Computed values

| formula | functional | remark | interlayer mass-transport rate per path, hopping mechanism, downward, at 25 °C [s⁻¹] | interlayer mass-transport rate per path, hopping mechanism, downward, at 100 °C [s⁻¹] | interlayer mass-transport rate per path, hopping mechanism, downward, at 250 °C [s⁻¹] | interlayer mass-transport rate per path, hopping mechanism, downward, at 400 °C [s⁻¹] |
|---|---|---|---|---|---|---|
| single Cu adatom at a close-packed Cu(100) step with Mg occupying half of the edge sites in alternation | transition-state theory on PBEsol with r2SCAN+rVV10's prefactor | the same calculation in r2SCAN+rVV10 missed its lab check on barriers; the adatom is metastable, as it's lower once it enters or rearranges the surface; the added element's arrangement is assumed | 4.4 | 1400 | 1.1e+06 | 4.1e+07 |